First-principles data

Crystal & Symmetry & Case & Functional & Remark & Result \\
\hline
In2TeP & R-3m & Cl substituting for P, 1 in 7 & LAK & - & mean density of states in a window of roughly ±0.4 eV centred on E_F 0.254 states/eV per atom \\
Hf3ZrMn8 & P3m1 & - & PBEsol & - & mean density of states in a window of roughly ±0.4 eV centred on E_F 1.246 states/eV per atom; spin polarization near the Fermi level 12.34 %; maximum local spin moment 0.759 Bohr magnetons; mixing energy relative to ZrMn2 and HfMn2 in the P63/mmc structure 0.376 meV per atom \\
NbSi2C3 & P3m1 & - & MS2 & doubtful & mean density of states in a window of roughly ±0.4 eV centred on E_F 0.350 states/eV per atom \\
Ca2Si3C & R32 & - & PBE & - & mean density of states in a window of roughly ±0.4 eV centred on E_F 0.295 states/eV per atom \\
TiTaSi4 & P-1 & Ni incorporated on the Si sublattice (NiSi) (next to 4 Si, 3 Ta and 1 Ti), sublattice concentration 1/24 & PBE & - & mean density of states in a window of roughly ±0.4 eV centred on E_F 0.335 states/eV per atom \\
MoCoAl10 & R-3 & Zn incorporated on the Al sublattice (ZnAl) (next to 9 Al and 3 Co), Zn doping level: 2.5% & rSCAN & - & mean density of states in a window of roughly ±0.4 eV centred on E_F 0.419 states/eV per atom \\
In2GaSb3 & P3m1 & neutral Sb vacancy (next to 4 In), 24-atom cell & PBEsol & doubtful & mean density of states in a window of roughly ±0.4 eV centred on E_F 0.190 states/eV per atom \\
LiAg7 & Fm-3m & In incorporated on the Ag sublattice (InAg) (next to 12 Ag), In doping level: 14.3% & PBE & doubtful & mean density of states in a window of roughly ±0.4 eV centred on E_F 0.230 states/eV per atom \\
rock-salt hafnium(III) nitride & - & - & PBEsol & - & mean density of states in a window of roughly ±0.4 eV centred on E_F 0.277 states/eV per atom \\
dinickel boride & I4/mcm & S incorporated on the B sublattice (SB), S doping level: 25% & rSCAN & - & mean density of states in a window of roughly ±0.4 eV centred on E_F 0.434 states/eV per atom \\
IrPt3Si4 & Pm & Ni substituting for Ir, 1 in 4 & PBE & - & mean density of states in a window of roughly ±0.4 eV centred on E_F 0.237 states/eV per atom \\
GaB6As & C2 & neutral interstitial As (As_i), 32-site supercell & PBE & - & mean density of states in a window of roughly ±0.4 eV centred on E_F 0.148 states/eV per atom \\
Hf3W3C5 & Cm & neutral W-site vacancy (VW) (site 2 of 2), 33-site supercell & PBE & - & mean density of states in a window of roughly ±0.4 eV centred on E_F 0.314 states/eV per atom \\
NbWS2Se2 & P3m1 & neutral Se-on-W antisite, 24-atom cell & r2SCAN+SOC & - & mean density of states in a window of roughly ±0.4 eV centred on E_F 0.478 states/eV per atom \\
LiNiP2O7 & C2 & neutral O-site vacancy (VO) (site 2 of 4), 33-site supercell & PBEsol & - & mean density of states in a window of roughly ±0.4 eV centred on E_F 0.379 states/eV per atom; spin polarization near the Fermi level -49.59 %; total spin moment m_s of the cell 4.68 Bohr magnetons; maximum local spin moment 1.666 Bohr magnetons \\
GeSi4C4Sn & R3m & B substituting for C (site 3 of 4), 25% B & MS2 & - & mean density of states in a window of roughly ±0.4 eV centred on E_F 0.118 states/eV per atom \\
Pd2Ni2GeSi3 & Pm & neutral Si-site vacancy (VSi) (site 3 of 3), 32-site supercell & PBEsol & - & mean density of states in a window of roughly ±0.4 eV centred on E_F 0.294 states/eV per atom \\
B5N3As2 & R3m & - & GFN1-xTB (tight binding) & - & mean density of states in a window of roughly ±0.4 eV centred on E_F 0.028 states/eV per atom \\
delta-MoN & P63mc & neutral O interstitial, 32-atom cell & LDA & - & mean density of states in a window of roughly ±0.4 eV centred on E_F 0.448 states/eV per atom \\
Pt2GeSi & P21/m & - & PBEsol & - & mean density of states in a window of roughly ±0.4 eV centred on E_F 0.263 states/eV per atom \\
WMoSi4 & P4/mmm & neutral Si-on-Mo antisite, 24-atom cell & r2SCAN & - & mean density of states in a window of roughly ±0.4 eV centred on E_F 0.253 states/eV per atom \\
TaNbS3Se & P3m1 & Sb substituting for Nb, 1 in 4 & PBE & - & mean density of states in a window of roughly ±0.4 eV centred on E_F 0.523 states/eV per atom \\
SrAg4Sb2 & R-3m & Cd incorporated on the Ag sublattice (CdAg) (14-fold site), Cd doping level: 25% & WC & - & mean density of states in a window of roughly ±0.4 eV centred on E_F 0.251 states/eV per atom \\
FeNiAl2 & Fm-3m & - & PBE & - & mean density of states in a window of roughly ±0.4 eV centred on E_F 0.542 states/eV per atom; spin polarization near the Fermi level 11.95 %; maximum local spin moment 0.318 Bohr magnetons \\